Simulation summary

HSE06 predicts that Ga on Si's site next to S on Si's site in diamond cubic Si (space group Fd-3m) (in its lowest form at each charge) has an ε(+1/0) − E_VBM at ΔV/V = -1.5% (hydrostatic) of 0.944 eV, an ε(+1/0) − E_VBM at ΔV/V = +1.5% (hydrostatic) of 0.962 eV, an E_v-referenced +1/0 charge-state transition energy at -2% biaxial strain in the (001) plane, most favourable orientation of 0.805 eV, an E_v-referenced +1/0 charge-state transition energy at +2% biaxial strain in the (001) plane, most favourable orientation of 0.757 eV, a defect level E(+1/0) − E_v in the most stable orientation, uniaxially stressed along [110] to -1% strain of 0.864 eV and a defect level E(+1/0) − E_v in the most stable orientation, uniaxially stressed along [110] to +1% strain of 0.895 eV.